Computed values

We ran transition-state theory on r2SCAN+rVV10 with PBEsol's prefactor on a single Pd adatom on W(211) (remark: this method missed its lab check on barriers; the program warned about an electronic state; the slab's magnetism may be an artefact) and found that its rate per path of hopping in the second easiest direction (25 °C) is 2.2e-06 s⁻¹, its rate per path of hopping in the second easiest direction (100 °C) is 0.0084 s⁻¹, its rate per path of hopping in the second easiest direction (250 °C) is 100 s⁻¹ and its rate per path of hopping in the second easiest direction (400 °C) is 18000 s⁻¹.

When a lone Cl ad-atom directly on NiAl(110), with no layer in between is calculated with transition-state theory on RPBE with r2SCAN+rVV10's prefactor (remark: the same calculation in r2SCAN+rVV10 missed its lab check on barriers), the rate per path of hopping in the second easiest direction (25 °C) is 2.2e+09 s⁻¹, the rate per path of hopping in the second easiest direction (100 °C) is 9.9e+09 s⁻¹, the rate per path of hopping in the second easiest direction (250 °C) is 5.5e+10 s⁻¹ and the rate per path of hopping in the second easiest direction (400 °C) is 1.4e+11 s⁻¹.